Computed values

According to PBEsol, Sn randomly substituted for Al in copper dialuminide [I4/mcm] (defect-to-lattice-site ratio 24.8:100, corresponding to 37% of the aluminum positions) has a typical spacing from one tin atom to the closest other tin atom of 3.09 angstrom, a typical separation of Sn from its nearest Cu neighbour of 2.66 angstrom, a typical separation of Sn from its nearest Al neighbour of 2.91 angstrom, a typical spacing from one copper atom to the closest other copper atom of 2.52 angstrom, a typical separation of Cu from its nearest Al neighbour of 2.55 angstrom and a typical spacing from one aluminum atom to the closest other aluminum atom of 2.80 angstrom. According to PBEsol, Sn randomly substituted for Si in nickel monosilicide [Pnma] (defect-to-lattice-site ratio 3.1:100, corresponding to 6% of the silicon positions) has a typical spacing from one tin atom to the closest other tin atom of 4.58 angstrom, a typical separation of Sn from its nearest Si neighbour of 2.80 angstrom, a typical separation of Sn from its nearest Ni neighbour of 2.44 angstrom, a typical spacing from one silicon atom to the closest other silicon atom of 2.65 angstrom, a typical separation of Si from its nearest Ni neighbour of 2.27 angstrom and a typical spacing from one nickel atom to the closest other nickel atom of 2.62 angstrom.